crystal	symmetry	case	functional	remark	A_iso(⁶⁹Ga) [MHz]	b(⁶⁹Ga) (axial hf term, A∥ = a + 2b) [MHz]
InGaZnO4	P2/m	Re on Ga's site, Ga and Zn ordered in rows, charge +1, spin 3/2, about C1 symmetry, nucleus: Ga with 4 O at 1.88 to 1.92 Å, 3.18 Å from the atom with the most spin	r²SCAN on HSE06 geometries	the isotropic part lacks core polarization; in a test radical the isotropic part was over 25% off the all-electron value	63.7	1.69
GaN	-	F-Mg pair (F_{i}–Mg_{Ga}), charge -1, spin 1/2, about Cs symmetry, nucleus: Ga with 4 N at 1.95 to 1.96 Å, 2.7 Å from the atom with the most spin	r²SCAN on HSE06 geometries	the isotropic part lacks core polarization; in a test radical the isotropic part was over 25% off the all-electron value	-24.5	0.62
GaAs	-	vacancy-Mg pair (v_{As}–Mg_{Ga}), charge +1, spin 1/2, about C3v symmetry, nucleus: Ga with 4 As at 2.46 to 2.48 Å, 3.82 Å from the atom with the most spin, mean of 6 alike	DFT-HSE06	this charge is never the stable one; not fully relaxed; the isotropic part lacks core polarization	34.7	1.80
beta-Ga2O3	-	O-Ti pair (O_{i}–Ti_{Ga}), charge 0, spin 1/2, on the Ga site with 6 O at a mean 2.00 Å, about C1 symmetry, nucleus: Ga with 6 O at 1.88 to 2.14 Å, 3.35 Å from the atom with the most spin	r²SCAN on HSE06 geometries	this charge is never the stable one; the isotropic part lacks core polarization; in a test radical the isotropic part was over 25% off the all-electron value	-33.5	1.25
zinc-blende GaP	F-43m	Si on Ga's site next to Si on Ga's site, charge +1, spin 1/2, about C2v symmetry, nucleus: Ga with 4 P at 2.35 to 2.39 Å, 3.78 Å from the atom with the most spin, mean of 4 alike	r²SCAN on HSE06 geometries	the isotropic part lacks core polarization; in a test radical the isotropic part was over 25% off the all-electron value	19.7	-0.62
AlN	-	H-Ga pair (H_{i}–Ga_{Al}), charge 0, spin 1/2, about Cs symmetry, nucleus: Ga with 4 N at 1.94 to 1.95 Å, part of the defect, 2.46 Å from the atom with the most spin	PBEsol on HSE06 geometries	this charge is never the stable one; the isotropic part lacks core polarization	21.1	1.56
4H-SiC	P63mc	Cl on C's site next to Ga on Si's site, 4H polytype, charge -1, spin 1/2, on the hexagonal site of C and the hexagonal site of Si, about C1 symmetry, nucleus: Ga with 3 C at 1.93 to 1.94 Å and 1 Cl at 2.32 Å, part of the defect, 3.83 Å from the atom with the most spin	DFT-HSE06	the isotropic part lacks core polarization	-0.45	0.07
HfZrO4	Pc	Ga on Hf's site next to Si on Hf's site, polar orthorhombic phase, Hf and Zr in alternate (001) planes, charge 0, spin 1/2, about C1 symmetry, nucleus: Ga with 4 O at 1.89 to 1.96 Å, part of the defect, 2.89 Å from the atom with the most spin	DD-PBE0 on HSE06 geometries	a lower, rearranged state exists; the isotropic part lacks core polarization	-6.53	0.42